{"compound": "CaMgZn2In", "space_group": "I-4m2", "system": "on the lattice of CaMgZn2Al", "method": "SG4", "remark": "without LO-TO splitting", "highest optical phonon frequency at Γ [cm⁻¹]": 266}
{"compound": "V5Sn", "space_group": "Cmmm", "method": "HSE06 hybrid DFT", "remark": "without LO-TO splitting", "highest optical phonon frequency at Γ [cm⁻¹]": 339}
{"compound": "AgBi3O6", "space_group": "P2/m", "method": "DFT (PBEsol)", "remark": "without LO-TO splitting", "highest optical phonon frequency at Γ [cm⁻¹]": 572}
{"compound": "CsNaSe", "space_group": "P-6m2", "method": "vdW-DF3-opt1", "remark": "without LO-TO splitting", "highest optical phonon frequency at Γ [cm⁻¹]": 211}
{"compound": "ScNbMoGa", "space_group": "P4mm", "system": "+1% biaxial strain in the (110) plane", "method": "HSE06 hybrid DFT", "remark": "without LO-TO splitting", "highest optical phonon frequency at Γ [cm⁻¹]": 275}
{"compound": "CdHg3SSeTe2", "space_group": "Cm", "method": "Stillinger-Weber (force field)", "remark": "without LO-TO splitting", "highest optical phonon frequency at Γ [cm⁻¹]": 329}
{"compound": "RbLiGeF6", "space_group": "P312", "system": "on the lattice of CsLiGeF6", "method": "r²SCAN+D3(BJ)-ATM", "remark": "without LO-TO splitting", "highest optical phonon frequency at Γ [cm⁻¹]": 603}
{"compound": "In3GaSb4", "space_group": "P-43m", "method": "BEEF-vdW", "remark": "without LO-TO splitting", "highest optical phonon frequency at Γ [cm⁻¹]": 177}
{"compound": "MgHgSe2", "space_group": "Pmn2_1", "method": "SevenNet-l3i5 (machine-learned potential)", "remark": "without LO-TO splitting", "highest optical phonon frequency at Γ [cm⁻¹]": 238}
{"compound": "high-temperature hexagonal barium aluminum oxide", "method": "r2SCAN meta-GGA", "remark": "without LO-TO splitting", "highest optical phonon frequency at Γ [cm⁻¹]": 970}
{"compound": "Pb3In2O5Se", "space_group": "P4/mmm", "method": "DFT (PBEsol)", "remark": "without LO-TO splitting", "highest optical phonon frequency at Γ [cm⁻¹]": 664}
{"compound": "CoPd2In2", "space_group": "P3m1", "method": "PET-OMat-S (machine-learned potential)", "remark": "without LO-TO splitting", "highest optical phonon frequency at Γ [cm⁻¹]": 194}
{"compound": "FeCoB2", "space_group": "Imm2", "method": "r2SCAN meta-GGA", "remark": "without LO-TO splitting", "highest optical phonon frequency at Γ [cm⁻¹]": 906}
{"compound": "Ir2Pt", "space_group": "Immm", "method": "DFT (PBEsol)", "remark": "without LO-TO splitting", "highest optical phonon frequency at Γ [cm⁻¹]": 170}
{"compound": "Nb2Co", "space_group": "I4/mcm", "system": "-1.5% biaxial strain in the (110) plane", "method": "DFT (PBEsol)", "remark": "without LO-TO splitting", "highest optical phonon frequency at Γ [cm⁻¹]": 339}
{"compound": "VPd", "space_group": "Pmma", "method": "DFT (PBEsol)", "remark": "without LO-TO splitting", "highest optical phonon frequency at Γ [cm⁻¹]": 245}
{"compound": "BaMgPt2Si", "space_group": "I-4m2", "method": "DFT (PBEsol)", "remark": "without LO-TO splitting", "highest optical phonon frequency at Γ [cm⁻¹]": 302}
{"compound": "Cs2CaCdBr6", "space_group": "Fm-3m", "method": "r2SCAN meta-GGA", "remark": "without LO-TO splitting", "highest optical phonon frequency at Γ [cm⁻¹]": 204}
{"compound": "LaAgOSe", "space_group": "P4/nmm", "system": "+1% uniaxial strain along [001]", "method": "r²SCAN+D3(BJ)-ATM", "remark": "without LO-TO splitting", "highest optical phonon frequency at Γ [cm⁻¹]": 441}
{"compound": "Hf3ZrB2S2", "space_group": "P3m1", "method": "MACE-MPA-0 (machine-learned potential)", "remark": "without LO-TO splitting", "highest optical phonon frequency at Γ [cm⁻¹]": 463}
{"compound": "Ga2S2Te", "space_group": "I4_1md", "system": "+3% uniaxial strain along [100]", "method": "DFT (PBEsol)", "remark": "without LO-TO splitting", "highest optical phonon frequency at Γ [cm⁻¹]": 373}
{"compound": "TiNi2P2", "space_group": "I4/mmm", "method": "PET-OMat-S (machine-learned potential)", "remark": "without LO-TO splitting", "highest optical phonon frequency at Γ [cm⁻¹]": 521}
{"compound": "CoCu5", "space_group": "P4/mmm", "method": "r2SCAN meta-GGA", "remark": "without LO-TO splitting", "highest optical phonon frequency at Γ [cm⁻¹]": 264}
{"compound": "Ag2ZnSiO4", "space_group": "Pc", "system": "-1% uniaxial strain along [001]", "method": "PET-MAD-S 1.6 (machine-learned potential)", "remark": "without LO-TO splitting", "highest optical phonon frequency at Γ [cm⁻¹]": 908}
{"compound": "Ba2MgO3", "space_group": "Immm", "method": "BEEF-vdW", "remark": "without LO-TO splitting", "highest optical phonon frequency at Γ [cm⁻¹]": 403}
{"compound": "InAl3P3Sb", "space_group": "Amm2", "method": "GFN1-xTB (tight binding)", "remark": "without LO-TO splitting", "highest optical phonon frequency at Γ [cm⁻¹]": 386}
{"compound": "aluminium monoxycarbide (Al2CO)", "space_group": "I-42d", "method": "r2SCAN meta-GGA", "remark": "without LO-TO splitting", "highest optical phonon frequency at Γ [cm⁻¹]": 827}
{"compound": "L12 Fe3Pt", "space_group": "Pm-3m", "system": "-3% biaxial strain in the (111) plane", "method": "MACE-MPA-0 (machine-learned potential)", "remark": "without LO-TO splitting", "highest optical phonon frequency at Γ [cm⁻¹]": 247}
{"compound": "carbon (C)", "space_group": "R-3m", "system": "+2.4% uniaxial strain along [0001]", "method": "DFT-LDA", "remark": "doubtful: the k-mesh, or the interpolation on it, may be too coarse; without LO-TO splitting", "highest optical phonon frequency at Γ [cm⁻¹]": 1613, "experiment": "unstrained C (diamond, Fd-3m): highest zone-centre phonon 1332 cm⁻¹ (single crystal, T2g, Raman)"}
{"compound": "Y3AuCu2", "space_group": "P4/mmm", "method": "HSE06 hybrid DFT", "remark": "without LO-TO splitting", "highest optical phonon frequency at Γ [cm⁻¹]": 159}
{"compound": "argentous fluoride (AgF)", "space_group": "P6_3/mmc", "method": "HISS", "remark": "doubtful: it relaxed to a cell whose proportions differ from the given one's by over 8%; without LO-TO splitting", "highest optical phonon frequency at Γ [cm⁻¹]": 335}
{"compound": "cobalt digermanide (CoGe2)", "space_group": "Cmce", "system": "+0.75% biaxial strain in the (001) plane", "method": "r2SCAN meta-GGA", "remark": "without LO-TO splitting", "highest optical phonon frequency at Γ [cm⁻¹]": 287}